Computed values

SnMg₄N₄ in #215 was studied in PBE, where its energy of formation equals -0.15 eV per atom. cuprous oxide in #224 was studied in PET-MAD-S 1.6 (machine-learned potential) (remark: without LO-TO splitting), where its top optical phonon equals 660 cm⁻¹. As measured, it has a highest zone-centre phonon of 79 meV (Γ4- (Γ15-) mode). Within PBE, tantalum pentoxide in #65 (+3% uniaxial strain along [100]) is found to have a theoretical band gap of 2.05 eV. In experiments on unstrained Ta2O5 (phase not stated), the band gap is 3.9 eV. Within PET-OMat-S (machine-learned potential), Sn₂Ni₃Sb₂ in #12 (+2% biaxial strain in the (001) plane, other dimensions held) is found to have an energy relative to the unstrained cell of 9.056 meV/atom and a mean in-plane stress, positive in tension of 3.735 GPa. Within LDA, NiCo₂Ag in #99 (on the lattice of FeCo2Ni) is found to have a density of states within about 0.2 eV of the Fermi level of 0.984 states/eV per atom, a mean Fermi velocity of 3.010 10⁵ m/s, a spin polarisation near the Fermi level of -60.24 % and a largest spin moment on one atom of 1.564 μB. SnMo₃S₈ in #25 (+2.4% biaxial strain in the (010) plane) was studied in LDA (remark: doubtful: the average over energy may be far from the value at the Fermi level itself, and can even change the other way), where its density of states within about 0.4 eV of the Fermi level equals 0.237 states/eV per atom. Within PBEsol, In6WO12 in R-3 (-0.5% uniaxial strain along [1-100]) is found to have a theoretical band gap of 2.09 eV. A sheet of WReSe4 was studied in PBEsol (remark: without LO-TO splitting), where its top optical phonon equals 281 cm⁻¹.